Simulation summary

We ran PBEsol on the band of the bend of OH bonded to Hf and Si (one mode per cell) at the reacting site after the step O-HfBr3* + H2O → O-HfBr2(OH)* + HBr (earlier: HfBr4 binds at O-H and loses Br as HBr) on Q³ α-cristobalite SiO2(101) surface (4.9 SiOH nm⁻²) (supercell cross-section 1.6 nm²) (remark: not checked against measurements; the product may have lower forms; rough, from few k-points) and found that its infrared band strength per cell, summed over the two in-plane axes is 260 km/mol.
We ran PBEsol on the band of the bend of CH bonded to two C (mixed with the skeletal bend at C bonded to two C and Si; the 8th highest in wavenumber of 9 such; one mode per cell) at the reacting site after the step O-H* + SiPh(OMe)3 → O-SiPh(OMe)2* + MeOH on hydroxyl-covered (0001) face of alpha-Al2O3 with 15.3 bridged OH groups/nm² (supercell cross-section 1.4 nm²) (remark: not checked against measurements; the product may have lower forms; rough, from few k-points) and found that its infrared band strength per cell, summed over the two in-plane axes is 9.7 km/mol.
When the band of the antisymmetric Si-C stretch of CH3 bonded to Si (mixed with the rock of CH3 bonded to Si; 2 modes per cell) at the reacting site after the step SiHMe3 → SiMe3* + H* on pristine Ir(111) slab (supercell cross-section 1.0 nm²) is calculated with rev-vdW-DF2 (remark: not checked against measurements; the product may have lower forms), the infrared band strength per cell for out-of-plane polarisation is 0.0 km/mol.
We ran r2SCAN+rVV10 on the band of the antisymmetric C-H stretch of CH2 bonded to C and Zn (mixed with the antisymmetric C-H stretch of CH3 bonded to C; one mode per cell) at the reacting site after the step ZnEt2 → ZnEt* + Et* on pristine Ru(0001) slab (supercell cross-section 1.0 nm²) (remark: not checked against measurements; the product may have lower forms) and found that its infrared band strength per cell for out-of-plane polarisation is 0.2 km/mol.
We ran rev-vdW-DF2 on the band of the antisymmetric Si-C stretch of C bonded to four Si (the higher in wavenumber of 2 such; one mode per cell) at the reacting site after the step Si2H6(g) → Si2H5* + H* (at the two atoms of one dimer (bare Si and bare C)) on bare Si(001) slab with the (2×1) reconstruction (supercell cross-section 2.4 nm²) (remark: not checked against measurements; the product may have lower forms; less sure, as it couples to atoms that were held) and found that its infrared band strength per cell for out-of-plane polarisation is 0.0 km/mol.
When the band of the symmetric Mo-O stretch of O bonded to Ga and Mo (mixed with the Ga-O stretch of O bonded to Ga and Mo; one mode per cell) at the reacting site after the step O-H* + O-MoO2Cl* → (O)2MoO2* + HCl (earlier: MoO2Cl2 binds at O-H and loses Cl as HCl) on amorphous InGaZnO4 surface with 6.9 OH groups per nm² (supercell cross-section 1.2 nm²) is calculated with PBEsol (remark: not checked against measurements; one small patch, and a learned potential made the glass; the product may have lower forms), the infrared band strength per cell for out-of-plane polarisation is 24 km/mol.
We ran r2SCAN+rVV10 on the band of the twist of NH2 bonded to Hf and Si (mixed with the rock of NH2 bonded to Hf and Si; Si-N stretch of NH2 bonded to Si; the 2nd highest in wavenumber of 3 such; one mode per cell) at the reacting site after the step N-H* + HfBr4 → N-HfBr3* + HBr on β-Si3N4(0001) with 6.0 NH2/nm² and 6.0 NH/nm² (supercell cross-section 1.5 nm²) (remark: not checked against measurements; the product may have lower forms) and found that its infrared band strength per cell for out-of-plane polarisation is 8.8 km/mol.
When the band of the antisymmetric deformation of CH3 bonded to Al and Hf (the higher in wavenumber of 2 such; one mode per cell) at the reacting site after the step O-H* + AlMe3 → O-AlMe2* + CH4 on HfO2(-111) (monoclinic, hydroxylated, terminal OH 2.3/nm², bridging OH 2.3/nm²) (supercell cross-section 1.3 nm²) is calculated with rev-vdW-DF2 (remark: not checked against measurements; the product may have lower forms), the infrared band strength per cell for out-of-plane polarisation is 0.0 km/mol.
When the band of the Ru-O stretch of O bonded to Ru (one mode per cell) at the reacting site after the step RuO4 → RuO3* + O* on pristine Cu(111) slab (supercell cross-section 0.9 nm²) is calculated with PBEsol (remark: not checked against measurements; the product may have lower forms), the infrared band strength per cell for out-of-plane polarisation is 98 km/mol.
When the band of the antisymmetric Zn-F stretch of F bonded to three Zn (mixed with the skeletal bend at Zn bonded to four F and O; skeletal bend at Zn bonded to two F and two O; 10 modes per cell) on fluorinated wurtzite ZnO(10-10), with 11.9 F per nm² (supercell cross-section 1.3 nm²) is calculated with r2SCAN+rVV10 (remark: not checked against measurements; less sure, as it couples to atoms that were held), the infrared band strength per cell for out-of-plane polarisation is 15 km/mol.
We ran r2SCAN+rVV10 on the band of the in-plane vibration of H bonded to three Mo (mixed with the up-and-down vibration of H bonded to three Mo; the lower in wavenumber of 2 such; one mode per cell) at the reacting site before the step Et* + H* → C2H6 (earlier: C2H6 dissociates at a bond to H) on pristine Mo(110) slab (supercell cross-section 1.1 nm²) (remark: not checked against measurements) and found that its infrared band strength per cell for out-of-plane polarisation is 0.6 km/mol.
When the band of the antisymmetric C-H stretch of CH3 bonded to two Rh (one mode per cell) at the reacting site before the step Me* + H* → CH4 (earlier: CH4 dissociates at a bond to H) on pristine Rh(111) slab (supercell cross-section 1.0 nm²) is calculated with r2SCAN+rVV10 (remark: not checked against measurements), the infrared band strength per cell for out-of-plane polarisation is 0.0 km/mol.
We ran rev-vdW-DF2 on the band of the antisymmetric deformation of SiH3 bonded to Ge (2 modes per cell) at the reacting site after the step SiH4(g) → SiH3* + H* (at the two atoms of one dimer (bare Ge and bare Ge)) on otherwise Cl-terminated Ge(001)-2×1 (supercell cross-section 2.6 nm²) (remark: not checked against measurements; the product may have lower forms) and found that its infrared band strength per cell for out-of-plane polarisation is 2.7 km/mol.
When the band of the O-H stretch of OH bonded to Hf and two Zr (one mode per cell) at the reacting site before the step O-HfCl3* + H2O → O-HfCl2(OH)* + HCl (earlier: HfCl4 binds at O-H and loses Cl as HCl) on hydroxylated (-111)-oriented monoclinic ZrO2 surface with 4.5 × 10¹⁴ bridging OH/cm² (supercell cross-section 1.3 nm²) is calculated with r2SCAN+rVV10 (remark: not checked against measurements), the infrared band strength per cell for out-of-plane polarisation is 9.7 km/mol.
When the band of the bend of NH bonded to Al and Si (one mode per cell) at the reacting site after the step N-H* + SiMe3(NMe2) → N-SiMe3* + HNMe2 on AlN(10-10) fully covered with Al–NH2 and N–H groups (one adsorbate per top-layer Al or N) (supercell cross-section 0.9 nm²) is calculated with PBEsol (remark: not checked against measurements; the product may have lower forms; rough, from few k-points), the infrared band strength per cell, summed over the two in-plane axes is 2.7 km/mol.
We ran rev-vdW-DF2 on the band of the antisymmetric deformation of CH3 bonded to N (12 modes per cell) at the reacting site after the step O-H* + Hf(NMe2)4 → O-Hf(NMe2)3* + HNMe2 on hydroxylated MgO(111), with 13.1 bridging OH per nm² (0.9 nm² cell) (remark: not checked against measurements; the product may have lower forms) and found that its infrared band strength per cell for out-of-plane polarisation is 11 km/mol.